Simulation summary

We ran DFT-r2SCAN on SrHfN2 [I-42d] and found that its average volume per atom is 17.6 Å³ per atom.

We ran r2SCAN+rVV10 on K4MnS4 [P42/nmc] and found that its average volume per atom is 28.1 Å³ per atom.

When Mg6CrO8 [Fm-3m] is calculated with r2SCAN+U, the average volume per atom is 9.8 Å³ per atom.

When La2Cu3Ga4Ge [P-4m2] is calculated with DFT-r2SCAN, the average volume per atom is 18.7 Å³ per atom.